Computed values

At the r2SCAN level, the (100) surface of KCu3S2 (C2/m) (13.2 Å film) shows a CBM depth below vacuum of 2.96 eV.